DFT results

- (30-32)/(30-32) symmetric tilt interface with common [1-210] axis between two grains of hcp Hf: r2SCAN (remark: may depend on the cell's size) radius of the largest empty sphere, measured to the nearest atom center 2.51 Å